| compound | symmetry | case | method | remark | result |
|---|---|---|---|---|---|
| lanthanum monoantimonide (LaSb) | P4/mmm | - | r²SCAN | - | elastic tensor component C11 119.4 GPa; elastic tensor component C12 26.21 GPa; elastic tensor component C13 35.45 GPa; elastic tensor component C33 94.43 GPa; elastic tensor component C44 -2.17 GPa |
| potassium gallium disulfide (KGaS2) | I-42d | - | PET-OMAD-S (machine-learned potential) | - | elastic tensor component C11 75.84 GPa; elastic tensor component C12 27.28 GPa; elastic tensor component C13 22.41 GPa; elastic tensor component C33 25.32 GPa; elastic tensor component C44 15.54 GPa |
| Cd6 In1 Sb1 | I4/mmm | - | r²SCAN | - | elastic tensor component C11 60.68 GPa; elastic tensor component C12 28.02 GPa; elastic tensor component C13 38.58 GPa; elastic tensor component C33 111.7 GPa; elastic tensor component C44 -4.88 GPa |
| Cu3As | Pm-3m | - | PBEsol+D3(BJ) | doubtful: the cell is unstable against strain in DFT | elastic tensor component C11 181.6 GPa; elastic tensor component C12 6.65 GPa; elastic tensor component C44 -8.37 GPa |
| Ge1 Ti1 | P4/mmm | - | HSE | doubtful: the cell is unstable against strain in DFT | elastic tensor component C11 250.3 GPa; elastic tensor component C12 52.04 GPa; elastic tensor component C13 90.53 GPa; elastic tensor component C33 238.2 GPa; elastic tensor component C44 27.70 GPa |
| B3 Fe2 Ni1 | R32 | - | r²SCAN | doubtful: the cell is unstable against strain in DFT | elastic tensor component C11 251.3 GPa; elastic tensor component C12 307.3 GPa; elastic tensor component C13 222.4 GPa; elastic tensor component C33 558.8 GPa; elastic tensor component C44 191.3 GPa |
| PtRuF6 | P312 | - | MACE-MPA-0 (machine-learned potential) | - | elastic tensor component C11 65.26 GPa; elastic tensor component C12 50.13 GPa; elastic tensor component C13 43.43 GPa; elastic tensor component C33 85.45 GPa; elastic tensor component C44 -175.8 GPa |
| Mg1 O3 V1 | R-3 | spins ferromagnetic | GGA-PBEsol | doubtful: the cell is unstable against strain in DFT | elastic tensor component C11 293.7 GPa; elastic tensor component C12 138.7 GPa; elastic tensor component C13 117.6 GPa; elastic tensor component C33 271.7 GPa; elastic tensor component C44 -240.0 GPa |
| Sr1 Zn6 | P4/mmm | - | GGA-PBEsol | doubtful: the cell is unstable against strain in DFT | elastic tensor component C11 66.53 GPa; elastic tensor component C12 27.55 GPa; elastic tensor component C13 50.31 GPa; elastic tensor component C33 102.8 GPa; elastic tensor component C44 -80.82 GPa |
| ZrTeBrI | R3m | - | r²SCAN+D3(BJ) | doubtful: the cell is unstable against strain in DFT | elastic tensor component C11 29.61 GPa; elastic tensor component C12 95.53 GPa; elastic tensor component C13 10.20 GPa; elastic tensor component C33 20.98 GPa; elastic tensor component C44 5.29 GPa |
| Br6 In2 Rb1 Y1 | R3 | - | SevenNet-l3i5 (machine-learned potential) | - | elastic tensor component C11 12.87 GPa; elastic tensor component C12 10.19 GPa; elastic tensor component C13 5.95 GPa; elastic tensor component C33 6.57 GPa; elastic tensor component C44 3.49 GPa |
| Co1 Mo1 W2 | R-3m | - | MACE-MPA-0 (machine-learned potential) | - | elastic tensor component C11 223.1 GPa; elastic tensor component C12 285.0 GPa; elastic tensor component C13 175.4 GPa; elastic tensor component C33 372.4 GPa; elastic tensor component C44 -179.2 GPa |
| Cd1 K2 Se4 Si1 | I-42m | - | GGA-PBEsol | doubtful: the cell is unstable against strain in DFT | elastic tensor component C11 32.31 GPa; elastic tensor component C12 28.54 GPa; elastic tensor component C13 20.79 GPa; elastic tensor component C33 63.76 GPa; elastic tensor component C44 -18.48 GPa |
| Cu1 In3 O1 | P4/mbm | - | LDA | - | elastic tensor component C11 47.19 GPa; elastic tensor component C12 104.8 GPa; elastic tensor component C13 59.37 GPa; elastic tensor component C33 110.4 GPa; elastic tensor component C44 -15.40 GPa |
| Al1 As1 Co2 Ta2 | I-42d | - | SevenNet-0 (machine-learned potential) | - | elastic tensor component C11 208.5 GPa; elastic tensor component C12 136.0 GPa; elastic tensor component C13 143.1 GPa; elastic tensor component C33 197.3 GPa; elastic tensor component C44 -0.51 GPa |
| C6 Hg1 N6 Ni1 | Fm-3m | - | MACE-MPA-0 (machine-learned potential) | - | elastic tensor component C11 8.46 GPa; elastic tensor component C12 31.75 GPa; elastic tensor component C44 -0.62 GPa |
| I2 Se1 Sr2 | R-3m | on the lattice of Sr2TeI2 | SevenNet-0+D3(BJ) (machine-learned potential) | - | elastic tensor component C11 29.55 GPa; elastic tensor component C12 7.64 GPa; elastic tensor component C13 -0.40 GPa; elastic tensor component C33 2.33 GPa; elastic tensor component C44 0.04 GPa |
| F6 Tl1 W1 | R-3 | - | PET-OMat-S (machine-learned potential) | - | elastic tensor component C11 0.71 GPa; elastic tensor component C12 0.69 GPa; elastic tensor component C13 0.85 GPa; elastic tensor component C33 3.99 GPa; elastic tensor component C44 -3.18 GPa |
| Al2 O5 Sr2 | P4/mmm | - | rigid-ion Morse (force field) | - | elastic tensor component C11 173.6 GPa; elastic tensor component C12 201.2 GPa; elastic tensor component C13 76.14 GPa; elastic tensor component C33 216.4 GPa; elastic tensor component C44 71.57 GPa |
| TiMoCo3Al3 | P-4m2 | - | PET-OMat-S (machine-learned potential) | - | elastic tensor component C11 172.1 GPa; elastic tensor component C12 201.9 GPa; elastic tensor component C13 124.3 GPa; elastic tensor component C33 225.9 GPa; elastic tensor component C44 61.34 GPa |
| In1 Ta8 | I4/mmm | - | r²SCAN | doubtful: the cell is unstable against strain in DFT | elastic tensor component C11 185.6 GPa; elastic tensor component C12 221.3 GPa; elastic tensor component C13 149.7 GPa; elastic tensor component C33 260.4 GPa; elastic tensor component C44 89.03 GPa |
| As1 B2 N1 | R3m | - | PET-MAD-S 1.6 (machine-learned potential) | doubtful: the cell is unstable against strain in DFT | elastic tensor component C11 240.1 GPa; elastic tensor component C12 219.2 GPa; elastic tensor component C13 87.27 GPa; elastic tensor component C33 549.2 GPa; elastic tensor component C44 129.9 GPa |
| Mo1 Pt1 Ti2 | P4/mmm | - | r²SCAN | doubtful: the k-mesh, or the interpolation on it, may be too coarse | elastic tensor component C11 270.0 GPa; elastic tensor component C12 191.1 GPa |
| Mg1 Pb1 S2 | I-42d | - | PET-MAD-S 1.6 (machine-learned potential) | - | elastic tensor component C11 63.53 GPa; elastic tensor component C12 44.57 GPa; elastic tensor component C13 42.10 GPa; elastic tensor component C33 37.27 GPa; elastic tensor component C44 -0.05 GPa |
| Ca2 Lu2 O5 | P4/mmm | - | GGA-PBEsol | doubtful: the cell is unstable against strain in DFT | elastic tensor component C11 149.2 GPa; elastic tensor component C12 158.7 GPa; elastic tensor component C13 71.88 GPa; elastic tensor component C33 143.8 GPa; elastic tensor component C44 21.23 GPa |
| Fe1 Mn1 Ni1 Pt1 | P4mm | - | PET-OMat-S (machine-learned potential) | not the ground state | elastic tensor component C11 123.4 GPa; elastic tensor component C12 216.2 GPa; elastic tensor component C13 128.2 GPa; elastic tensor component C33 204.2 GPa; elastic tensor component C44 84.65 GPa |
| B2 In1 N4 Sc1 | I-42m | on the lattice of InGaB2N4 | GGA-PBEsol | - | elastic tensor component C11 338.9 GPa; elastic tensor component C12 196.6 GPa; elastic tensor component C13 236.6 GPa; elastic tensor component C33 482.2 GPa; elastic tensor component C44 -17.39 GPa |
| Au1 Hf1 Mn1 Rh1 | F-43m | on the lattice of HfMnIrRh | GGA-PBEsol | doubtful: two programs disagree under PBEsol | elastic tensor component C11 201.2 GPa |
| Na1 Sb1 Sr1 | P63/mmc | - | MACE-MPA-0 (machine-learned potential) | - | elastic tensor component C11 34.12 GPa; elastic tensor component C12 40.47 GPa; elastic tensor component C13 9.13 GPa; elastic tensor component C33 54.58 GPa; elastic tensor component C44 14.85 GPa |
| Mn1 Ni3 Pt1 | I4mm | - | MACE-MPA-0 (machine-learned potential) | not the ground state | elastic tensor component C11 139.1 GPa; elastic tensor component C12 199.2 GPa; elastic tensor component C13 167.6 GPa; elastic tensor component C33 246.1 GPa; elastic tensor component C44 110.2 GPa |
| ZrCu2Sb | P63/mmc | - | r²SCAN | doubtful: the cell is unstable against strain in DFT | elastic tensor component C11 120.4 GPa; elastic tensor component C12 182.2 GPa; elastic tensor component C13 70.04 GPa; elastic tensor component C33 192.9 GPa; elastic tensor component C44 25.31 GPa |
| Cu1 Mn1 Pd1 Pt1 | F-43m | - | PET-OMat-S (machine-learned potential) | not the ground state | elastic tensor component C11 150.2 GPa; elastic tensor component C12 159.1 GPa; elastic tensor component C44 93.75 GPa |